Calculated properties

* orthorhombic Al1 As4 In6 Sb3 (space group Imm2): PET-OMat-S (machine-learned potential) formation energy -0.18 eV/atom